Calculations on Al₃AuMg₃Si₂ in P-62m, No. 189 with rSCAN yield a mean density of states in a window of roughly ±0.2 eV centred on EF of 0.234 states/eV per atom.

Calculations on WGe₂ (tungsten digermanide) in I4/mmm, No. 139 with rSCAN yield a mean density of states in a window of roughly ±0.2 eV centred on EF of 0.214 states/eV per atom and a mean Fermi velocity ⟨vF⟩ of 4.608 10⁵ m/s.

Calculations on rock-salt zinc sulfide with GGA-PBEsol yield a mean density of states in a window of roughly ±0.2 eV centred on EF of 0.217 states/eV per atom and a mean Fermi velocity ⟨vF⟩ of 3.861 10⁵ m/s.

With OFR2, we obtain for Ag₄AlSc in F-43m, No. 216 (using the ScCu₄Al cell parameters) a mean density of states in a window of roughly ±0.2 eV centred on EF of 0.223 states/eV per atom.

Calculations on AlCoGe in P4/nmm, No. 129 (+1% (110) biaxial strain) with HSE yield a mean density of states in a window of roughly ±0.2 eV centred on EF of 0.254 states/eV per atom, a degree of spin polarisation around EF of 1.37 %, a maximum atom-resolved spin moment of 0.955 μ_B, an elastic strain energy of 2.272 meV/atom and a half-trace of the in-plane stress tensor (compression negative) of 2.629 GPa.

With optB88-vdW, we obtain for GaAlIn2NAs3 in Pmm2 a mean density of states in a window of roughly ±0.2 eV centred on EF of 0.060 states/eV per atom.

With HSE, we obtain for Ag₂CaIn in Fm-3m, No. 225 a mean density of states in a window of roughly ±0.2 eV centred on EF of 0.371 states/eV per atom and a mean Fermi velocity ⟨vF⟩ of 9.322 10⁵ m/s.

With HISS, we obtain for Al₄NiRhRu₂ in Pmm2, No. 25 (-3% axial strain in the [100] direction) a mean density of states in a window of roughly ±0.2 eV centred on EF of 0.140 states/eV per atom, an elastic strain energy of 12.75 meV/atom and a uniaxial stress (+ tensile, − compressive) of -10.68 GPa.

Calculations on Fe₂Ti₃Zn in P4/mmm, No. 123 (at 7.5 gigapascals) with rMS-RPBEl yield a mean density of states in a window of roughly ±0.2 eV centred on EF of 0.336 states/eV per atom.

Calculations on CCaCuN in P4/nmm, No. 129 with GGA-PBEsol yield a mean density of states in a window of roughly ±0.2 eV centred on EF of 0.358 states/eV per atom, a VRH shear modulus G of 70.59 GPa, a modulus of elasticity (Hill average) of 180.2 GPa, an elastic modulus C11 of 195.2 GPa, an elastic modulus C12 of 126.2 GPa and an elastic modulus C13 of 67.55 GPa.

With WC, we obtain for AuGaHgY in F-43m, No. 216 (using the MgYAuGa cell parameters) a mean density of states in a window of roughly ±0.2 eV centred on EF of 0.376 states/eV per atom.

Calculations on Ag₂Al₃Co in P4/mmm, No. 123 with HSE yield a mean density of states in a window of roughly ±0.2 eV centred on EF of 0.127 states/eV per atom, a degree of spin polarisation around EF of 3.33 % and a maximum atom-resolved spin moment of 1.286 μ_B.

Calculations on MgCu2Ga in P4/mmm (+3.6% shear strain between [100] and [001]) with HISS yield a mean density of states in a window of roughly ±0.2 eV centred on EF of 0.220 states/eV per atom, a mean Fermi velocity ⟨vF⟩ of 12.33 10⁵ m/s, an elastic strain energy of 3.883 meV/atom and a shear stress of 2.480 GPa.

Calculations on AlCu₄Hf in F-43m, No. 216 with HISS+SOC yield a mean density of states in a window of roughly ±0.2 eV centred on EF of 0.361 states/eV per atom.

With GGA-PBEsol, we obtain for B₂CuLa₂NiRh₄ in I4/mmm, No. 139 a mean density of states in a window of roughly ±0.2 eV centred on EF of 0.474 states/eV per atom, an elastic modulus C11 of 266.2 GPa, an elastic modulus C12 of 152.0 GPa, an elastic modulus C13 of 101.2 GPa, an elastic modulus C33 of 264.7 GPa and an elastic modulus C44 of -2.01 GPa.

With r²SCAN, we obtain for BCo₂SiY in I4mm, No. 107 a mean density of states in a window of roughly ±0.2 eV centred on EF of 0.408 states/eV per atom, an intraband plasma frequency ωp (isotropic average) of 4.681 eV, a basal-plane Drude plasma energy ħω_p of 3.804 eV, a c-axis unscreened plasma energy of 6.067 eV, a product of resistivity and electron mean free path, averaged over directions of 12.18 10⁻¹⁶ Ω m² and a basal-plane ρλ of 18.00 10⁻¹⁶ Ω m².

With r²SCAN, we obtain for AsCuGeP in R3m, No. 160 a mean density of states in a window of roughly ±0.2 eV centred on EF of 0.316 states/eV per atom, a mean Fermi velocity ⟨vF⟩ of 5.912 10⁵ m/s, an intraband plasma frequency ωp (isotropic average) of 3.966 eV, a basal-plane Drude plasma energy ħω_p of 4.447 eV, a c-axis unscreened plasma energy of 2.764 eV and a product of resistivity and electron mean free path, averaged over directions of 20.12 10⁻¹⁶ Ω m².

Calculations on NiAs-type titanium arsenide (at 2 gigapascals) with HSE yield a mean density of states in a window of roughly ±0.2 eV centred on EF of 0.582 states/eV per atom and a mean Fermi velocity ⟨vF⟩ of 3.152 10⁵ m/s.

Calculations on AuB₃ in P-6m2, No. 187 (using the IrB₃ cell parameters) with HSE yield a mean density of states in a window of roughly ±0.2 eV centred on EF of 0.052 states/eV per atom.

With GGA-PBEsol, we obtain for Ag₄Hf₃Sc in I4mm, No. 107 a mean density of states in a window of roughly ±0.2 eV centred on EF of 0.618 states/eV per atom, a VRH shear modulus G of 53.72 GPa, a modulus of elasticity (Hill average) of 140.1 GPa, an elastic modulus C11 of 207.1 GPa, an elastic modulus C12 of 49.11 GPa and an elastic modulus C13 of 101.2 GPa.

With r²SCAN, we obtain for InGa4As2Sb3 in R3m (-1.5% uniaxial strain along [0001]) a mean density of states in a window of roughly ±0.2 eV centred on EF of 0.027 states/eV per atom, an elastic strain energy of 2.096 meV/atom and a uniaxial stress (+ tensile, − compressive) of -1.620 GPa.

With r2SCAN+D3(BJ), we obtain for 2H-niobium disulfide in P6₃/mmc, No. 194 (+2.4% (0001) biaxial strain) a mean density of states in a window of roughly ±0.2 eV centred on EF of 0.992 states/eV per atom, an elastic strain energy of 17.23 meV/atom and a half-trace of the in-plane stress tensor (compression negative) of 5.590 GPa.

With HSE, we obtain for Hf₃MgN₄ in Pm-3m, No. 221 (+2.4% shear, axes [001] and [110]) a mean density of states in a window of roughly ±0.2 eV centred on EF of 0.128 states/eV per atom, an elastic strain energy of 3.601 meV/atom and a shear stress of 4.260 GPa.

Calculations on CaGeHZn in P4/nmm, No. 129 with SCAN yield a mean density of states in a window of roughly ±0.2 eV centred on EF of 0.265 states/eV per atom.